Formula  Symmetry  Case  Functional  Result
W6IrCo  Pm-3  neutral iridium-on-tungsten antisite defect (Ir_W), cell size N_atoms = 32  GGA-PBEsol  electronic DOS in a window of about ±0.4 eV centered on the Fermi energy 0.995 states/eV per atom; net magnetic moment of the simulation cell (spin only) 0.000 μ_B; largest local spin magnetic moment μ_spin 0.000 μ_B
Y2RhGa3  P63/mmc  -  vdW-DF2  electronic DOS in a window of about ±0.4 eV centered on the Fermi energy 0.648 states/eV per atom